Calculated properties

compound & space group & functional & remark & E − E_bcc [meV per atom] \\
\hline
potassium & Fm-3m & r2SCAN meta-GGA & doubtful: it includes the strain energy of another functional's geometry & -0.79 \\
omega-titanium & - & r2SCAN meta-GGA & doubtful: it includes the strain energy of another functional's geometry & -157.1 \\
niobium & Fm-3m & WC & doubtful: it includes the strain energy of another functional's geometry & 348.5 \\
Zr & Fm-3m & EAM (force field) & - & -21.22 \\
indium & R-3m & SevenNet-l3i5 (machine-learned potential) & doubtful: it relaxed to a cell whose proportions differ from the given one's by over 8% & -8.27 \\